Within HSE06@PBE, InAlPAs [P3m1] (+1.5% uniaxial strain along [11-20]) is found to have a computed smallest direct gap of 1.230 eV.